First-principles data

[r2SCAN] triclinic As6Ba2O11 in P1: energy separation ΔE to the next valence band = 0.22 eV
[r2SCAN+rVV10] Cs3Ba2PaS6 in C2/m: energy separation ΔE to the next valence band = 0.04 eV
[r2SCAN+rVV10] monoclinic Br4LiMgRb in P2_1/m: energy separation ΔE to the next valence band = 0.20 eV
[r2SCAN+rVV10] tetragonal AlCdGaTe4 in I-4: energy separation ΔE to the next valence band = 0.00 eV
[r2SCAN] monoclinic Ca3P14 in P2_1/c: energy separation ΔE to the next valence band = 0.18 eV
[r2SCAN+rVV10] monoclinic Ho2Se6Tl3Tm in C2/m: energy separation ΔE to the next valence band = 1.00 eV
[r2SCAN+rVV10] triclinic C22H10Br2F4 in P-1: energy separation ΔE to the next valence band = 0.76 eV
[r2SCAN] orthorhombic Cu2GeSe4Sr in Ama2: energy separation ΔE to the next valence band = 0.24 eV
[r2SCAN+rVV10] triclinic C7H6BFO2 in P-1: energy separation ΔE to the next valence band = 0.04 eV
[r2SCAN+rVV10] LiInSn2Br6 in R3: energy separation ΔE to the next valence band = 0.75 eV
[r2SCAN] orthorhombic AgCdO4V in Pnma: energy separation ΔE to the next valence band = 0.00 eV
[r2SCAN+rVV10] C4H10ClNO3 in P21: energy separation ΔE to the next valence band = 0.00 eV